| compound | symmetry | theory | mixing energy relative to AlP and GaP in the F-43m structure [meV per atom] |
|---|---|---|---|
| Al1 Ga1 P2 | P-4m2 | PET-OMat-S (machine-learned potential) | 1.192 |